First-principles data

crystal; symmetry; case; method; result
LiMg; P-6m2; +0.75% biaxial strain in the (10-10) plane; CHGNet 0.3.0 (machine-learned potential); "strain energy Es 0.231 meV per atom; direction-averaged in-plane stress σip (positive for tension) 0.235 GPa"
MoPt; P-6m2; -1% biaxial strain in the (0001) plane; MEAM (force field); "strain energy Es 6.063 meV per atom; direction-averaged in-plane stress σip (positive for tension) -6.388 GPa"
hafnium zirconate (HfZrO₄); Cmmm; +2.25% shear strain between [100] and [010]; SevenNet-l3i5+D3(BJ) (machine-learned potential); "strain energy Es 0.647 meV per atom; σ_shear 0.715 GPa"
AlCl3; -; sheet, -2% biaxial strain in its plane; PET-MAD-S 1.6+D3(BJ) (machine-learned potential); "strain energy Es 5.981 meV per atom; mean normal membrane stress (tension positive) -1.309 N/m"
HfZr₃O₈; C222; +3% biaxial strain in the (100) plane, other dimensions held; PBE; "strain energy Es 28.12 meV per atom; direction-averaged in-plane stress σip (positive for tension) 9.759 GPa"
Cd3STe2; Cm; -1.2% biaxial strain in the (001) plane; Stillinger-Weber (force field); "strain energy Es 2.522 meV per atom; direction-averaged in-plane stress σip (positive for tension) -1.105 GPa"
Mg4SeTe3; P3m1; +1% biaxial strain in the (0001) plane, other dimensions held; PBE; "strain energy Es 1.606 meV per atom; direction-averaged in-plane stress σip (positive for tension) 0.800 GPa"
Ta₂W₂Mo₃; C2/m; -2.4% biaxial strain in the (001) plane; PET-OMat-S (machine-learned potential); "strain energy Es 20.79 meV per atom; direction-averaged in-plane stress σip (positive for tension) -8.778 GPa"